Simulation summary

Within HISS, BaAg₄Sb₂(100) surface (P4₂/mnm) (8.5 Å thin film) (remark: doubtful) is found to have a work function of 4.25 eV.

Within SOGGA, the (010) surface of Cu6Zn5Al (Cmmm) (6.3 Å film) is found to have a work function of 4.69 eV.

TiGe(001) surface (Cmcm) (16.5 Å thin film) was studied in r2SCAN+SOC, where its work function equals 3.96 eV.

The (11-20) surface of Rh3Cu (R-3m) (5.3 Å film) was studied in r2SCAN meta-GGA, where its work function equals 4.68 eV.

Within HSE06 hybrid DFT, CaPtGa₂(010) surface (Cmcm) (15.1 Å thin film) is found to have a work function of 2.79 eV.

NbNi₃(0001) surface (P6₃/mmc) (8.5 Å thin film) was studied in HSE03, where its work function equals 4.83 eV.

Nb₃AsP₂(010) surface (Fdd2) (10.7 Å thin film) was studied in GGA-PBEsol, where its work function equals 3.98 eV.

Within GGA-PBEsol, TlNiO₃(100) surface (Pnma) (5.3 Å thin film) is found to have a work function of 5.65 eV.

Within HSE06 hybrid DFT, V₂WMo₂(0001) surface (R3̄m) (8.9 Å thin film) is found to have a work function of 4.01 eV.

Within GGA-PBEsol, a (100) slab of La₂Pd₂Sn (film thickness ~12 Å, plane indexed on the ordered lattice) is found to have a work function of 2.71 eV.

Ti₂Ni₃Si₄(110) surface (Cmce) (9.4 Å thin film) was studied in WC, where its work function equals 4.48 eV.

Within r2SCAN+rVV10+SOC, the (110) surface of Ba4CuZn (P4/mmm) (11.3 Å film) is found to have a work function of 2.45 eV.

When Ag (fcc, Fm-3m) is measured, the work function is 4.31 eV (thermal work function). Ag(311) surface (7.3 Å thin film) was studied in r2SCAN meta-GGA, where its work function equals 4.14 eV.

Within HSE06 hybrid DFT, AgSn₄Se₅(110) surface (I4/m) (13.0 Å thin film) is found to have a work function of 4.73 eV.

A (001) film of LaPd4Sn6 (about 10 Å thick (on the ordered crystal's own axes), with Pb for the outermost Sn) was studied in optB88-vdW, where its work function equals 4.00 eV.

Within rVV10, a nanosheet of Zr₃NbTe₈ (R3̄m) (1L) (remark: doubtful) is found to have a work function of 4.90 eV.

The (110) surface of CaPtZn3 (Cmcm) (20.5 Å film) was studied in HSE06 hybrid DFT, where its work function equals 3.90 eV.

Within r2SCAN meta-GGA, a (110) film of Nb4W3Mo4 (about 9 Å thick (on the ordered crystal's own axes), with Cr for the outermost W) is found to have a work function of 4.15 eV.

Ni₃Ge(100) surface (I4/mmm) (7.2 Å thin film) was studied in SCAN+rVV10, where its work function equals 4.94 eV.

Within r2SCAN+SOC, the (010) surface of TiIr (Cmcm) (12.2 Å film) is found to have a work function of 4.43 eV.

Within HISS+SOC, a (010) slab of Y₂ScRh₃ (parent-cubic {110} orientation, thickness of about 14 Å, with replacement of the outermost rhodium by iridium) is found to have a work function of 3.48 eV.

CaPtAl(101̄0) surface (P6̄2m) (5.9 Å thin film) was studied in MS1 (remark: doubtful), where its work function equals 2.76 eV.

The (110) surface of AuInSn (F-43m) (11.7 Å film) was studied in PBEsol+D3(BJ), where its work function equals 4.33 eV.

Within GGA-PBEsol, Zr₄NiAg(101) surface (P4/mcc) (8.2 Å thin film) is found to have a work function of 3.63 eV.